First-principles data

Q: What does r2SCAN give for ScRuPdZn in Pmmm?
A: The mean ε2 over 800–2500 nm (interband only, no Drude term) is 22.

Q: What does r2SCAN give for LaPd2Bi in P6_3/mmc?
A: The mean ε2 over 800–2500 nm (interband only, no Drude term) is 32.

Q: What does r2SCAN give for Y2Rh2Sn3 in C2/m?
A: The mean ε2 over 800–2500 nm (interband only, no Drude term) is 28.

Q: What does r2SCAN give for Ca2Rh2Si in C2/c?
A: The mean ε2 over 800–2500 nm (interband only, no Drude term) is 26.